Calculated properties

Q: What does r²SCAN give for ScSi [I41/amd]?
A: The net moment is 0.00 μB per atom.

Task: estimate the r²SCAN result for Ba₆Hf₅TaO₁₇N [Pmmm, no. 47].
Answer: shear modulus 113 GPa and Young's modulus 280 GPa

Task: estimate the r²SCAN result for the (100) facet of Bi₃Os₂ReO₁₁ [Pnnn, no. 48].
Answer: work function 4.35 eV

Task: estimate the r²SCAN+U result for Ra₂U₂O₇ [Cmcm, no. 63] (remark: without scattering by spins).
Answer: lattice thermal conductivity along a at 600 K by the Boltzmann equation in r2SCAN+U 2.41 W/(m K), lattice thermal conductivity along b at 600 K by the Boltzmann equation in r2SCAN+U 1.22 W/(m K), lattice thermal conductivity along c at 600 K by the Boltzmann equation in r2SCAN+U 1.70 W/(m K), lattice thermal conductivity in its best direction at 600 K by the Boltzmann equation in r2SCAN+U 2.41 W/(m K) and mean lattice thermal conductivity with one isotope of each element at 600 K by the Boltzmann equation in r2SCAN+U 1.78 W/(m K)